{"compound": "a-InGaZnO₄ obtained at a quenching rate of 270 K ps⁻¹", "system": "In atom (bonded to 6 O; 3.19 Å from the defect) at interstitial H (charge +1; as a hydroxyl; nearest metals In at 2.6 Å, In at 2.7 Å, In at 2.8 Å, Ga at 2.8 Å and Zn at 2.9 Å)", "method": "r2SCAN meta-GGA", "remark": "not checked against measurements; a learned potential made the glass; includes a lasting rearrangement of the glass; without the cell's charged background, about 0.2 eV higher per unit of positive charge; with the core hole its sign may differ", "initial-state In 1s binding-energy shift (relative to its element's mean in the defect-free film) [eV]": -0.27, "initial-state In 1s binding-energy shift (relative to the same atom without the defect) [eV]": -0.09}